| formula | space group | case | functional | bulk value of the shortest Sn bond length [angstrom] | Löwdin charge of Sn in the bulk [e] |
|---|---|---|---|---|---|
| Ti (titanium) | #194 | Sn substituting for Ti at an ⟨a⟩-type edge dislocation on the prismatic plane, Burgers vector 1/3⟨11-20⟩, line along [0001], glide plane (1-100), one defect per 9.2 Å of line | PBEsol | 2.88 | -0.71 |